First-principles data

- Ca4CdCuO6 (C2/m): HSE06 hybrid DFT (remark: doubtful: the cell and its end members may not have kept one structure) energy of mixing from Ca2CuO3 and Ca2CdO3 in the Immm structure -38.00 meV/atom